DFT (LDA) run on S1 Se1 Zr1 in P-3m1, #164 finished: formation energy = -1.54 eV per atom
hybrid DFT (HSE06) run on Al2 In1 N1 P2 in Imm2, #44 (remark: doubtful: it includes the strain energy of another functional's geometry) finished: formation energy = -0.61 eV per atom
DFT (r2SCAN) run on Mg2Cd2BeSe5 (magnesium cadmium beryllium selenide) in Imm2, #44 finished: formation energy = -1.04 eV per atom
DFT (r2SCAN) run on Hf6C in P-31m finished: formation energy = -0.30 eV per atom